Simulation summary

At the SOGGA level, Hf3Ta2CrN6 (space group P3m1) shows a theoretical energy gap of 0.00 eV.
At the DD-RSH-CAM level, NaAlO2 (space group P63/mmc, No. 194) shows a theoretical minimum vertical band gap of 4.797 eV.
At the rev-vdW-DF2 level, NaHTe (space group P4/nmm, No. 129) shows an average volume per atom of 26.0 Å^3/atom.
At the DFT (PBEsol) level, Ti4Ni4GeSi3 (space group Pm) (-1% uniaxial strain along [100]) shows a longest Ti–neighbour distance in the first coordination sphere of 3.204 Å and a mean ε_trans of 0.277 %.
According to r²SCAN+rVV10, SnTe (space group Pnma) (+5.4% shear strain between [010] and [001]) has a strain energy of 9.870 meV per atom and a shear stress τ of 1.803 GPa.
According to r2SCAN meta-GGA, Hf4AuHgC2 (space group P-6m2, No. 187) has a theoretical density of 14.10 g/cm³, an average nearest-neighbor distance of 2.452 Å, an a of 3.287 Å, a unit cell dimension c of 14.29 Å and a ⟨dNN⟩ (Hg site, 12-fold coordination) of 3.180 Å.
According to DFT (PBEsol), Cs2CuMnI5Cl (space group Fmm2) (spins up-up-down) has an average nearest-neighbor distance of 2.774 Å.
At the DFT (PBEsol) level, ScCr2AlO6 (space group R3, No. 146) (+0.8% uniaxial strain along [0001]) shows an a of 4.989 Å, a unit cell dimension c of 13.65 Å, a theoretical density of 4.603 g/cm³, an average nearest-neighbor distance of 1.937 Å, a d_min(Sc–first shell) of 2.026 Å and a longest Sc–neighbour distance in the first coordination sphere of 2.191 Å.
According to DFT (PBEsol), Y4GeBiSe2 (space group Imma, No. 74) (Imma order with 62% unlike pairs) has a density of states within about 0.4 eV of the Fermi energy of 0.275 states/eV per atom and a total energy with respect to the P2/m-ordered phase of 17.09 meV per atom.
According to DFT-LDA, wurtzite MgTe (space group P63mc) has a theoretical energy gap of 2.13 eV. In the lab, it shows a band gap of 3.49 eV (β, wurtzite, direct).
According to SCC-DFTB+LJ (tight binding), C34H26 (space group P-1, No. 2) (at 1 GPa) has a theoretical minimum vertical band gap of 2.285 eV.
At the TASK level, C6H16O14 (space group P-1, No. 2) (at 8 GPa) shows a theoretical minimum vertical band gap of 7.263 eV.
According to r²SCAN+D3(BJ), C18H10Se2 (space group P21/c, No. 14) has a theoretical energy gap of 2.33 eV.
At the r2SCAN meta-GGA level, MnGa2Al6 (space group P-62m) shows an E_form of -0.02 eV per atom.
At the HSE06 hybrid DFT level, La2YScO6 (space group P-6m2) (-2% uniaxial strain along [0001]) shows a mean ε_trans of 0.392 %.
According to r²SCAN+rVV10, TiMnTe4 (space group P-3m1, No. 164) has a total magnetic moment per atom of 0.52 μB/atom.
According to PET-OMat-S (machine-learned potential), Ag5Zn4 (space group I4/mmm, No. 139) has a C44 of 25.11 GPa, an isotropic Poisson ratio (VRH) of 0.379, a polycrystalline longitudinal elastic wave velocity vl of 3.473 km/s, a polycrystalline transverse sound velocity of 1.531 km/s and a Debye characteristic temperature from elastic data of 201.9 K.
According to sX-LDA, InNF (space group C2/m, No. 12) (remark: doubtful: it relaxed to a cell whose proportions differ from the given one's by over 8%) has an average volume per atom of 20.0 Å^3/atom.
At the HSE06 hybrid DFT level, Li3AcSb2 (space group P-3m1, No. 164) shows an E_form of -1.01 eV per atom.
At the rev-vdW-DF2 level, Au3Si (space group Pm-3m, No. 221) shows an average volume per atom of 17.2 Å^3/atom.
At the HSE06 hybrid DFT level, CaPtInSn (space group Cmc21, No. 36) (at 2 GPa) shows a density of states within about 0.2 eV of the Fermi energy of 0.237 states/eV per atom.
At the DFT (PBEsol) level, EuIr2Sb2 (space group I4/mmm) shows a total magnetic moment per atom of 1.42 μB/atom.
According to MVS, Sr2Rh2Ru (space group Immm, No. 71) has a density of states within about 0.2 eV of the Fermi energy of 0.610 states/eV per atom, a spin polarization P close to the Fermi level of -13.54 % and a largest on-site spin moment of 1.219 Bohr magnetons.
According to DFT (PBEsol), MnFe4Co4Ni (space group P4mm) (+1.5% uniaxial strain along [110]) has a total magnetic moment per atom of 1.46 μB/atom.